According to hybrid DFT (HSE06), the Ga_Al-Va_O associate in theta-Al2O3 (global-minimum configuration found for each charge state) (remark: the supercell may bias an open shell's anisotropy; not checked against measurements) has a change in formation energy at a hydrostatic volume change of -1.5% (charge -1, Fermi level at the valence band top) of 49 meV, a change in formation energy at a hydrostatic volume change of +1.5% (charge -1, Fermi level at the valence band top) of -57 meV, a change in formation energy at -2% biaxial strain in the (001) plane (charge -1, Fermi level at the valence band top) of -23 meV, a change in formation energy at -1% strain under uniaxial stress along [100] (charge -1, Fermi level at the valence band top) of 24 meV and a change in formation energy at +1% strain under uniaxial stress along [100] (charge -1, Fermi level at the valence band top) of -28 meV.
According to hybrid DFT (HSE06), F on O's site next to Zr on Si's site in α-quartz SiO2 [P3221] (in its lowest form at each charge) (remark: not checked against measurements) has a change in formation energy at a hydrostatic volume change of -1.5% (charge -1, Fermi level at the valence band top) of 100 meV, a change in formation energy at a hydrostatic volume change of +1.5% (charge -1, Fermi level at the valence band top) of -98 meV, a change in formation energy at -2% biaxial strain in the (001) plane (charge -1, Fermi level at the valence band top) of 271 meV, a change in formation energy at +2% biaxial strain in the (001) plane (charge -1, Fermi level at the valence band top) of -256 meV, a change in formation energy at -1% strain under uniaxial stress along [100] in the most favourable orientation (charge -1, Fermi level at the valence band top) of 10 meV and a change in formation energy at +1% strain under uniaxial stress along [100] in the most favourable orientation (charge -1, Fermi level at the valence band top) of -124 meV.
According to hybrid DFT (HSE06), Be on Ga's site next to Mn on Ga's site in wurtzite GaN [P63mc] (in its lowest form at each charge) (remark: not checked against measurements) has a change in formation energy at a hydrostatic volume change of -1.5% (charge 0) of -147 meV, a change in formation energy at a hydrostatic volume change of +1.5% (charge 0) of 134 meV, a change in formation energy at +2% biaxial strain in the (001) plane (charge 0) of 222 meV, a change in formation energy at -1% strain under uniaxial stress along [100] in the most favourable orientation (charge 0) of -79 meV and a change in formation energy at +1% strain under uniaxial stress along [100] in the most favourable orientation (charge 0) of -1 meV.
At the hybrid DFT (HSE06) level, the As_Si-C_i associate in 4H-SiC (global-minimum configuration found for each charge state) (remark: not checked against measurements) shows a change in formation energy at a hydrostatic volume change of -1.5% (charge 0) of 301 meV, a change in formation energy at a hydrostatic volume change of +1.5% (charge 0) of -294 meV, a change in formation energy at -2% biaxial strain in the (001) plane (charge 0) of 940 meV, a change in formation energy at +2% biaxial strain in the (001) plane (charge 0) of -939 meV, a change in formation energy at -1% strain under uniaxial stress along [100] in the most favourable orientation (charge 0) of 34 meV and a change in formation energy at +1% strain under uniaxial stress along [100] in the most favourable orientation (charge 0) of -269 meV.
According to hybrid DFT (HSE06), the Y_La-Y_La associate in hexagonal La2O3 (global-minimum configuration found for each charge state) (remark: the supercell may bias an open shell's anisotropy; not checked against measurements) has a change in formation energy at a hydrostatic volume change of -1.5% (charge +1, Fermi level at the valence band top) of -117 meV, a change in formation energy at a hydrostatic volume change of +1.5% (charge +1, Fermi level at the valence band top) of 98 meV, a change in formation energy at -2% biaxial strain in the (001) plane (charge +1, Fermi level at the valence band top) of -191 meV, a change in formation energy at +2% biaxial strain in the (001) plane (charge +1, Fermi level at the valence band top) of 225 meV, a change in formation energy at -1% strain under uniaxial stress along [100] in the most favourable orientation (charge +1, Fermi level at the valence band top) of 10 meV and a change in formation energy at +1% strain under uniaxial stress along [100] in the most favourable orientation (charge +1, Fermi level at the valence band top) of 20 meV.
According to hybrid DFT (HSE06), Nb_Ge in diamond-cubic Ge (global-minimum configuration found for each charge state) has a change in formation energy at a hydrostatic volume change of -1.5% (charge 0) of 66 meV, a change in formation energy at a hydrostatic volume change of +1.5% (charge 0) of -63 meV, a change in formation energy at -2% biaxial strain in the (001) plane in the most favourable orientation (charge 0) of 24 meV, a change in formation energy at -1% strain under uniaxial stress along [110] in the most favourable orientation (charge 0) of 7 meV and a change in formation energy at +1% strain under uniaxial stress along [110] in the most favourable orientation (charge 0) of -38 meV.
According to hybrid DFT (HSE06), Cd on Ga's site next to a vacancy of Ga in zinc-blende GaP [F-43m] (in its lowest form at each charge) (remark: the pair may not be bound; not checked against measurements) has a change in formation energy at a hydrostatic volume change of -1.5% (charge -3, Fermi level at the valence band top) of -47 meV, a change in formation energy at a hydrostatic volume change of +1.5% (charge -3, Fermi level at the valence band top) of 8 meV, a change in formation energy at -2% biaxial strain in the (001) plane in the most favourable orientation (charge -3, Fermi level at the valence band top) of -489 meV, a change in formation energy at +2% biaxial strain in the (001) plane in the most favourable orientation (charge -3, Fermi level at the valence band top) of -481 meV, a change in formation energy at -1% strain under uniaxial stress along [110] in the most favourable orientation (charge -3, Fermi level at the valence band top) of -285 meV and a change in formation energy at +1% strain under uniaxial stress along [110] in the most favourable orientation (charge -3, Fermi level at the valence band top) of -122 meV.
At the hybrid DFT (HSE06) level, the N_O-Va_Al associate in rhombohedral LaAlO3 (global-minimum configuration found for each charge state) (remark: rough, as the host's stress is far from linear; the pair may not be bound; the supercell may bias an open shell's anisotropy; not checked against measurements) shows a change in formation energy at a hydrostatic volume change of -1.5% (charge -3, Fermi level at the valence band top) of 209 meV, a change in formation energy at a hydrostatic volume change of +1.5% (charge -3, Fermi level at the valence band top) of -223 meV, a change in formation energy at +2% biaxial strain in the (001) plane (charge -3, Fermi level at the valence band top) of -840 meV, a change in formation energy at -1% strain under uniaxial stress along [100] in the most favourable orientation (charge -3, Fermi level at the valence band top) of -231 meV and a change in formation energy at +1% strain under uniaxial stress along [100] in the most favourable orientation (charge -3, Fermi level at the valence band top) of -158 meV.
According to hybrid DFT (HSE06), the N_O-H_i associate in sinoite (Si2N2O) (global-minimum configuration found for each charge state) (remark: the pair may not be bound; not checked against measurements) has a change in formation energy at a hydrostatic volume change of -1.5% (charge -2, Fermi level at the valence band top) of 151 meV, a change in formation energy at a hydrostatic volume change of +1.5% (charge -2, Fermi level at the valence band top) of -138 meV, a change in formation energy at -2% biaxial strain in the (001) plane (charge -2, Fermi level at the valence band top) of 488 meV, a change in formation energy at +2% biaxial strain in the (001) plane (charge -2, Fermi level at the valence band top) of -413 meV, a change in formation energy at -1% strain under uniaxial stress along [100] (charge -2, Fermi level at the valence band top) of 172 meV and a change in formation energy at +1% strain under uniaxial stress along [100] (charge -2, Fermi level at the valence band top) of -179 meV.
At the hybrid DFT (HSE06) level, the Al_Ge-P_Ge associate in quartz-type GeO2 (global-minimum configuration found for each charge state) (remark: the supercell may bias an open shell's anisotropy; not checked against measurements) shows a change in formation energy at a hydrostatic volume change of -1.5% (charge +1, Fermi level at the valence band top) of -26 meV, a change in formation energy at a hydrostatic volume change of +1.5% (charge +1, Fermi level at the valence band top) of 25 meV, a change in formation energy at -2% biaxial strain in the (001) plane (charge +1, Fermi level at the valence band top) of -33 meV, a change in formation energy at +2% biaxial strain in the (001) plane (charge +1, Fermi level at the valence band top) of 51 meV, a change in formation energy at -1% strain under uniaxial stress along [100] in the most favourable orientation (charge +1, Fermi level at the valence band top) of -22 meV and a change in formation energy at +1% strain under uniaxial stress along [100] in the most favourable orientation (charge +1, Fermi level at the valence band top) of -2 meV.
At the hybrid DFT (HSE06) level, the Sn_Hf-Ta_Hf associate in m-HfO2 (global-minimum configuration found for each charge state) (remark: not checked against measurements) shows a change in formation energy at a hydrostatic volume change of -1.5% (charge +1, Fermi level at the valence band top) of -65 meV, a change in formation energy at a hydrostatic volume change of +1.5% (charge +1, Fermi level at the valence band top) of 45 meV, a change in formation energy at -2% biaxial strain in the (001) plane (charge +1, Fermi level at the valence band top) of -353 meV, a change in formation energy at +2% biaxial strain in the (001) plane (charge +1, Fermi level at the valence band top) of 236 meV, a change in formation energy at -1% strain under uniaxial stress along [100] (charge +1, Fermi level at the valence band top) of -60 meV and a change in formation energy at +1% strain under uniaxial stress along [100] (charge +1, Fermi level at the valence band top) of 60 meV.
At the hybrid DFT (HSE06) level, the C_O-Si_Zr associate in monoclinic ZrO2 [P21/c, no. 14] (global-minimum configuration found for each charge state) (remark: the supercell may bias an open shell's anisotropy; not checked against measurements) shows a change in formation energy at a hydrostatic volume change of -1.5% (charge +3, Fermi level at the valence band top) of 8 meV, a change in formation energy at a hydrostatic volume change of +1.5% (charge +3, Fermi level at the valence band top) of -54 meV, a change in formation energy at -2% biaxial strain in the (001) plane (charge +3, Fermi level at the valence band top) of -129 meV, a change in formation energy at +2% biaxial strain in the (001) plane (charge +3, Fermi level at the valence band top) of -155 meV, a change in formation energy at -1% strain under uniaxial stress along [100] (charge +3, Fermi level at the valence band top) of 22 meV and a change in formation energy at +1% strain under uniaxial stress along [100] (charge +3, Fermi level at the valence band top) of -35 meV.